According to HSE06, the (010) facet of Li2BrI (space group Cm) (t_film = 4.3 Å) has an ionization potential of 7.63 eV.
According to HISS, the (100) facet of Pt4Pd4Bi (space group I4/mmm) (t_film = 12.7 Å) has a density of states within about 0.2 eV of the Fermi level of 0.557 states/eV per atom.
According to HSE06, FeCo2Pt (space group P4mm) (remark: doubtful: it includes the strain energy of another functional's geometry) has a formation energy of -0.22 eV per atom.
According to rev-vdW-DF2, BaSbAs (space group P3m1) (remark: doubtful: it includes the strain energy of another functional's geometry) has a formation energy of -0.73 eV per atom.